First-principles data

GGA-PBE run on ZnAl2P2I2 in Fmm2, C2 order with 100% unlike pairs finished: ΔE relative to the C2 ordered structure (50% unlike pairs) = -17.20 meV per atom